Formula & System & Functional & Remark & Result \\
\hline
a-SiO$_{2}$ with OH:Si = 1:6 (Si$_{36}$O$_{75}$H$_{6}$ cell) & reaction Si-OH + HCl → Si-Cl + H2O of one molecule with one Si-OH bond, at one 1.62 Å bond picked as typical, with the attacked Si bonded to 4 O, and the leaving O to 1 H and 1 Si at an angle of 115° to the bond & PBE0-D3(BJ) on r²SCAN+rVV10 geometries & the glass is a bond-switching model & calculated E$_{g}$(Γ) before the molecule arrives 8.32 eV; calculated HOMO–LUMO gap of the reactant-complex cell at Γ 7.23 eV; calculated E$_{g}$(Γ) of the product cell 8.17 eV \\
non-crystalline SiO$_{2}$ & reaction Si-O + HCl → Si-Cl + H-O of one molecule with one Si-O bond, at one 1.62 Å bond picked for a low transition state, with the attacked Si bonded to 4 O, and the leaving O to 2 Si at an angle of 128° to the bond & PBE0-D3(BJ) on r²SCAN+rVV10 geometries & a learned potential made the glass; the highest of 2 saddles; a higher saddle may lie on the way & calculated band gap E$_{g}$ at Γ for the transition structure 7.33 eV \\
non-crystalline SiBCN with 8 atom % H (represented by Si$_{28}$B$_{24}$N$_{54}$C$_{8}$H$_{10}$) & reaction B-C + H2O → B-OH + H-C of one molecule with one B-C bond, at one 1.55 Å bond picked as typical, with the attacked B bonded to 2 N and 1 C, and the leaving C to 2 B and 2 Si at angles of 99°, 111° and 118° to the bond & r²SCAN+rVV10 & the glass is a bond-switching model; this glass's gap and easiest reactions may be those of defects & calculated E$_{g}$(Γ) before the molecule arrives 2.67 eV; calculated HOMO–LUMO gap of the reactant-complex cell at Γ 2.68 eV; calculated band gap E$_{g}$ at Γ for the transition structure 2.66 eV; calculated E$_{g}$(Γ) of the product cell 2.66 eV \\
hydrogenated amorphous silicon, with 10% H (modelled as H12Si108) & reaction Si-Si + NH3 → Si-NH2 + H-Si of one molecule with one Si-Si bond, at one 2.49 Å bond picked for a low transition state, with the attacked Si bonded to 4 Si, and the leaving Si to 4 Si at angles of 82°, 111° and 132° to the bond & PBE0-D3(BJ) on r²SCAN+rVV10 geometries & a learned potential made the glass & calculated E$_{g}$(Γ) before the molecule arrives 2.44 eV; calculated HOMO–LUMO gap of the reactant-complex cell at Γ 2.44 eV; calculated E$_{g}$(Γ) of the product cell 2.39 eV \\
non-crystalline Zr$_{2}$Al$_{2}$O$_{7}$ & reaction Zr-O + H2O → Zr-OH + H-O of one molecule with one Zr-O bond, at one 2.38 Å bond picked as typical, with the attacked Zr bonded to 7 O, and the leaving O to 1 Al and 3 Zr at angles of 87°, 90° and 129° to the bond & PBE0-D3(BJ) on r²SCAN+rVV10 geometries & a learned potential made the glass & calculated E$_{g}$(Γ) before the molecule arrives 5.81 eV \\
non-crystalline AlN & reaction Al-N + HCl → Al-Cl + H-N of one molecule with one Al-N bond, at one 1.9 Å bond picked as typical, with the attacked Al bonded to 4 N, and the leaving N to 4 Al at angles of 112°, 116° and 121° to the bond & PBE0-D3(BJ) on r²SCAN+rVV10 geometries & a learned potential made the glass; the molecule falls apart with no barrier; the attacked bond doesn't fully break & calculated E$_{g}$(Γ) of the product cell 4.01 eV \\
amorphous SiCN:H with a hydrogen content of 21 at.% (simulation cell Si$_{46}$N$_{32}$C$_{26}$H$_{28}$) & reaction Si-N + H2O → Si-OH + H-N of one molecule with one Si-N bond, at one 1.79 Å bond picked as typical, with the attacked Si bonded to 3 N and 1 C, and the leaving N to 3 Si at angles of 116° and 120° to the bond & PBE0-D3(BJ) on r²SCAN+rVV10 geometries & the glass is a bond-switching model; this glass's gap and easiest reactions may be those of defects; the attacked bond doesn't fully break; a higher saddle may lie on the way & calculated band gap E$_{g}$ at Γ for the transition structure 4.69 eV \\
non-crystalline SiOCN with 11 atom % H (represented by Si$_{40}$O$_{40}$N$_{18}$C$_{10}$H$_{14}$) & reaction Si-C + HF → Si-F + H-C of one molecule with one Si-C bond, at one 1.98 Å bond picked for a low transition state, with the attacked Si bonded to 2 O, 1 N and 1 C, and the leaving C to 2 H and 2 Si at angles of 97°, 109° and 140° to the bond & r²SCAN+rVV10 & the glass is a bond-switching model & calculated E$_{g}$(Γ) before the molecule arrives 4.68 eV; calculated HOMO–LUMO gap of the reactant-complex cell at Γ 4.73 eV; calculated band gap E$_{g}$ at Γ for the transition structure 4.70 eV; calculated E$_{g}$(Γ) of the product cell 4.78 eV \\
amorphous Si$_{44}$N$_{62}$H$_{26}$ (a model of SiN:H at 20 at.% H concentration) & reaction Si-N + H2O → Si-OH + H-N of one molecule with one Si-N bond, at one 1.76 Å bond picked as typical, with the attacked Si bonded to 4 N, and the leaving N to 3 Si at angles of 120° and 122° to the bond & PBE0-D3(BJ) on r²SCAN+rVV10 geometries & the glass is a bond-switching model; the attacked bond doesn't fully break & calculated band gap E$_{g}$ at Γ for the transition structure 6.10 eV; calculated E$_{g}$(Γ) of the product cell 5.91 eV \\
non-crystalline Si$_{2}$N$_{2}$O & reaction Si-O + HF → Si-F + H-O of one molecule with one Si-O bond, at one 1.64 Å bond picked as typical, with the attacked Si bonded to 1 O and 3 N, and the leaving O to 2 Si at an angle of 114° to the bond & PBE0-D3(BJ) on r²SCAN+rVV10 geometries & a learned potential made the glass; the attacked bond doesn't fully break & calculated band gap E$_{g}$ at Γ for the transition structure 4.98 eV; calculated E$_{g}$(Γ) of the product cell 5.03 eV \\
non-crystalline CaMgSi$_{2}$O$_{6}$ & reaction Ca-O + H2O → Ca-OH + H-O of one molecule with one Ca-O bond, at one 2.27 Å bond picked as typical, with the attacked Ca bonded to 6 O, and the leaving O to 1 Si and 2 Ca at angles of 117° and 135° to the bond & PBE0-D3(BJ) on r²SCAN+rVV10 geometries & a learned potential made the glass; the attacked bond doesn't fully break & calculated band gap E$_{g}$ at Γ for the transition structure 6.50 eV; calculated E$_{g}$(Γ) of the product cell 5.96 eV \\
borophosphosilicate glass with three B and two P to 14 Si (modelled as Si28B6P4O75) & reaction B-O + HF → B-F + H-O of one molecule with one B-O bond, at one 1.37 Å bond picked for a low transition state, with the attacked B bonded to 3 O, and the leaving O to 1 B and 1 Si at an angle of 127° to the bond & r²SCAN+rVV10 & the glass is a bond-switching model & calculated E$_{g}$(Γ) before the molecule arrives 5.78 eV; calculated HOMO–LUMO gap of the reactant-complex cell at Γ 5.74 eV; calculated band gap E$_{g}$ at Γ for the transition structure 5.76 eV; calculated E$_{g}$(Γ) of the product cell 5.76 eV \\
hydrogenated amorphous carbon with 36 atomic percent hydrogen (simulated as C$_{96}$H$_{54}$) & reaction C=C + H2O → C(OH)-CH of one molecule with one C=C bond, at one 1.34 Å bond picked as typical, with the attacked C bonded to 1 H and 2 C, and the double bond's other C to 3 C at angles of 117° and 126° to the bond & r²SCAN+rVV10 & the glass is a bond-switching model & calculated E$_{g}$(Γ) before the molecule arrives 2.22 eV; calculated HOMO–LUMO gap of the reactant-complex cell at Γ 2.35 eV; calculated band gap E$_{g}$ at Γ for the transition structure 1.86 eV; calculated E$_{g}$(Γ) of the product cell 2.25 eV \\
phosphosilicate glass (PSG) with P:Si = 1:8 (Si$_{32}$P$_{4}$O$_{74}$ model) & reaction Si-O + HF → Si-F + H-O of one molecule with one Si-O bond, at one 1.6 Å bond picked for a low transition state, with the attacked Si bonded to 4 O, and the leaving O to 2 Si at an angle of 147° to the bond & PBE0-D3(BJ) on r²SCAN+rVV10 geometries & the glass is a bond-switching model; the molecule splits at another bond first & calculated E$_{g}$(Γ) of the product cell 7.80 eV \\
fluorosilicate glass (SiOF) with 7% F (modelled as Si36F8O68) & reaction Si-O + NH3 → Si-NH2 + H-O of one molecule with one Si-O bond, at one 1.61 Å bond picked for a low transition state, with the attacked Si bonded to 1 F and 3 O, and the leaving O to 2 Si at an angle of 135° to the bond & PBE0-D3(BJ) on r²SCAN+rVV10 geometries & the glass is a bond-switching model & calculated E$_{g}$(Γ) before the molecule arrives 8.41 eV; calculated HOMO–LUMO gap of the reactant-complex cell at Γ 7.94 eV; calculated band gap E$_{g}$ at Γ for the transition structure 7.41 eV; calculated E$_{g}$(Γ) of the product cell 6.91 eV \\
organosilicate glass (SiCOH) with two methyl groups to three Si (modelled as Si27C18O45H54) & reaction Si-CH3 + H2 → Si-H + CH4 of one molecule with one Si-CH3 bond, at one 1.83 Å bond picked for a low transition state, with the attacked Si bonded to 3 O and 1 C, and the leaving C to 3 H and 1 Si at angles of 110°, 111° and 113° to the bond & PBE0-D3(BJ) on r²SCAN+rVV10 geometries & the glass is a bond-switching model & calculated E$_{g}$(Γ) before the molecule arrives 7.88 eV; calculated HOMO–LUMO gap of the reactant-complex cell at Γ 7.92 eV; calculated band gap E$_{g}$ at Γ for the transition structure 6.50 eV; calculated E$_{g}$(Γ) of the product cell 7.89 eV \\